Computed values

crystal  symmetry  lab value  method  computed band gap [eV]
monoclinic Sr3U2N6  C2/m  -  DD-r2SCANH with spin-orbit coupling  2.3
monoclinic In2Se3  Cm  In2Se3 (phase not stated): band gap = 1.3 eV  r2SCAN+rVV10  0.9
rhombohedral Ba4ZrW2O12  R-3m  -  HSE06  4.4
Sr3SnS4  Pmmm  -  HSE06  2.0
monoclinic Na2Lu4Si8PN17  Cm  -  DD-r2SCANH with spin-orbit coupling  4.5
tetragonal ordered Mg0.8Hg0.2S  I-4  -  HSE06  3.4
rhombohedral BiCu31O48  R3  -  r2SCAN+U  0.0
Sr3SnSeS3  Cm  -  HSE06  1.3
rhombohedral Ba2ZrNbO6  R-3  -  r²SCAN  1.0
monoclinic Sr6Ge2OS  P21/c  -  HSEsol  1.1
rhombohedral Ag2TeCl6  R-3  -  HSE06  3.5
rhombohedral ScAl6BC6  R-3m  -  GW (G0W0@r2SCAN)  1.6